First-principles data

With r2SCAN, we obtain for hexagonal Nb4AgGaC2 [P-6m2] a mean interband ε2 from 800 to 2500 nm of 43.

Calculations on Sc2HfPd3Ge3 [Amm2] with r2SCAN yield a calculated band gap with spin-orbit coupling of 0.00 eV.

With r2SCAN, we obtain for CaCuAu4Zn2 [R-3m] a calculated band gap of 0.00 eV.

Calculations on monoclinic C15H12N2O3 [P2_1] with r²SCAN+rVV10 yield a volume of 9.9 Å³ per atom.

Calculations on monoclinic Na2Al2SnS6 [C2/m] with r2SCAN yield an energy above hull of 18 meV/atom, a cohesive energy of 3.91 eV/atom, a density of 3.04 g/cm³ and a formation energy with spin-orbit coupling of -1.147 eV/atom.

Calculations on Eu2Te4O11 [C2/c] with r2SCAN yield an electron mass (along b) of 40 m_e.

Calculations on orthorhombic Sc3CoC4 [Immm] with r2SCAN yield a plasma frequency of 2.32 eV, a rms Fermi velocity of 2.92 ×10⁵ m/s, a resistivity times mean free path of 29.7 ×10⁻¹⁶ Ω m², a lowest plasma frequency of 1.31 eV, a highest plasma frequency of 2.71 eV and a resistivity times mean free path along best axis of 19.4 ×10⁻¹⁶ Ω m².

With r2SCAN, we obtain for tetragonal KLi2PS4 [I-42m] a gap slope with pressure of -60.5 meV/GPa, a calculated gap slope with log volume of 1.84 eV, a calculated least direct gap slope with log volume of 2.17 eV and a hydrostatic bulk modulus of 30.5 GPa.

Calculations on GdCo3B2 [P6/mmm] with r2SCAN yield a plasma frequency of 3.06 eV, a rms Fermi velocity of 3.26 ×10⁵ m/s, a resistivity times mean free path of 19.1 ×10⁻¹⁶ Ω m², a lowest plasma frequency of 2.09 eV, a highest plasma frequency of 4.40 eV and a resistivity times mean free path along best axis of 9.50 ×10⁻¹⁶ Ω m².

With r2SCAN, we obtain for Ti4AgN2 [Cmcm] a mean Bader basin volume (Ti) of 10.4 Å³, a mean Bader basin volume (Ag) of 23.5 Å³ and a mean Bader basin volume (N) of 12.2 Å³.

With r²SCAN+rVV10, we obtain for monoclinic ordered Ca3As1.5P0.5 [P2_1/c] a mean Bader basin volume (Ca) of 16.0 Å³, a mean Bader basin volume (As) of 49.3 Å³ and a mean Bader basin volume (P) of 42.6 Å³.

Calculations on orthorhombic CsCuScF6 [Imma] with r²SCAN+U yield a volume of 16.6 Å³ per atom.

Calculations on orthorhombic BaPd2Zn5 [Immm] with r2SCAN yield an electrons per atom (filled shells, Ba 5p) of 6.0, a band centre from the Fermi level (filled shells, Ba 5p) of -13.51 eV, an electrons per atom (filled shells, Pd 4d) of 9.6, a band centre from the Fermi level (filled shells, Pd 4d) of -3.31 eV, an electrons per atom (filled shells, Zn 3d) of 10 and a band centre from the Fermi level (filled shells, Zn 3d) of -7.32 eV.

With HSE06, we obtain for LiSrP [P-6m2] a calculated band gap of 1.43 eV.

With r2SCAN, we obtain for tetragonal Ba5Pt2In [I4/mcm] an elastic constant (C11) of 38.1 GPa, an elastic constant (C12) of 26.6 GPa, an elastic constant (C13) of 18.0 GPa, an elastic constant (C33) of 39.4 GPa, an elastic constant (C44) of 12.9 GPa and an elastic constant (C66) of 10.5 GPa.

Calculations on tetragonal ZrCo2Pt [P4/mmm] with r2SCAN yield a permittivity at 633 nm (ε1) of 19 and a permittivity at 633 nm (ε2) of 39.